Computed values

Formula  Space group  Method  Result
FeMg14CuO16  P4/mmm, #123  HSE06  calculated energy gap for one spin direction 4.70 eV
CrTl2CsCl6  P21/c, #14  r2SCAN+U+rVV10  electric field gradient (EFG) V_zz at chromium nuclei 0.69 ×10²¹ V/m²; Cr quadrupolar asymmetry parameter η_Q 0.43; Cr NQCC (absolute value) 2.50 MHz; highest Cr NQR frequency 1.29 MHz
Al4CoSc5  P4/mmm, #123  r²SCAN  electric field gradient (EFG) V_zz at cobalt nuclei 0.24 ×10²¹ V/m²; Co quadrupolar asymmetry parameter η_Q 0.00; Co NQCC (absolute value) 2.43 MHz; highest Co NQR frequency 0.521 MHz
Mg6Ir5Cu  Cmmm  r²SCAN  ΔE_f -0.3 eV per atom
Na2CeSnI8  P2/m  r2SCAN+rVV10  modulus of the Ce atomic spin moment with SO coupling 0.79 μ_B; net spin moment with SOC 0.76 μB per formula unit
C8H16Br4S4Sn  Cmcm, #63  r2SCAN+SOC  r2SCAN E_g w/ SOC 1.66 eV
IrBaH5  Pna21, #33  r2SCAN shifted to the HSE06 gap  refractive index n along [100] at λ = 589 nm 2.30; refractive index n along [010] at λ = 589 nm 2.27; index of refraction for c-polarized light (589 nm) 2.35
ZnPt2CaSr  Imm2, #44  r²SCAN  stiffness matrix element C11 137 GPa; stiffness matrix element C12 74.9 GPa; stiffness matrix element C13 47.8 GPa; stiffness matrix element C22 156 GPa; stiffness matrix element C23 43.0 GPa; stiffness matrix element C33 110 GPa